Al4PAs3 (space group P3m1, #156) by GGA-PBEsol => frequency of the lowest Γ-point optical mode (negative values denote imaginary frequencies) 57.40 cm-1, ⟨ε_∞⟩ 9.209, directionally averaged lattice thermal conductivity κ_L at 300 K 40.05 W/m·K, κ_lat ⊥ c at 300 K 44.49 W/m·K, κ_ph ∥ c at 300 K 31.18 W/m·K, direction-averaged lattice contribution to the thermal conductivity at 300 K with every element isotopically pure 40.05 W/m·K
AgCuS (copper silver sulfide) (space group P63/mmc, #194), fixed NaCuS cell by vdW-DF-cx => density of electronic states g(E) within roughly 0.2 eV on either side of the Fermi level 0.068 states/eV per atom